Simulation summary

Within r2SCAN+rVV10, orthorhombic As2AuHgNaSr (Pmma) is found to have an energy above competing phases of 54 meV/atom and a states at Fermi level of 0.04 per eV per atom. orthorhombic Ca2Fe2N5Ta (Cmc21) was studied in r2SCAN meta-GGA, where its energy above competing phases equals 42 meV/atom. Within r2SCAN+rVV10, monoclinic GeS2 (Cc) is found to have an energy above competing phases of 205 meV/atom. tetragonal C3Cr4Nb2 (P4/nmm) was studied in r2SCAN meta-GGA, where its energy above competing phases equals 63 meV/atom, its cohesive energy equals 5.74 eV/atom and its states at Fermi level equals 0.20 per eV per atom. orthorhombic IrO5Ta (Pmma) was studied in r2SCAN+rVV10, where its energy above competing phases equals 45 meV/atom. MoRh2Cu (P2/m) was studied in r2SCAN meta-GGA, where its energy above competing phases equals 31 meV/atom and its cohesive energy equals 5.26 eV/atom. Within r2SCAN+rVV10, Sn3O4 (C2/m) is found to have an energy above competing phases of 83 meV/atom. Within r2SCAN meta-GGA, Zn2In2NbN5 (P21) is found to have an energy above competing phases of 17 meV/atom. hexagonal Cu3FeO9Rh4 (P-6m2) was studied in r2SCAN+U, where its energy above competing phases equals 17 meV/atom. tetragonal Fe2LiNbP2 (P4/nmm) was studied in r2SCAN meta-GGA, where its energy above competing phases equals 38 meV/atom and its states at Fermi level equals 0.31 per eV per atom. Within r2SCAN+rVV10, tetragonal Ag3Sb2Sc (P4mm) is found to have an energy above competing phases of 29 meV/atom and a states at Fermi level of 0.25 per eV per atom. Y3V4Ni2 (Fddd) was studied in r2SCAN meta-GGA, where its energy above competing phases equals 225 meV/atom and its states at Fermi level equals 0.98 per eV per atom.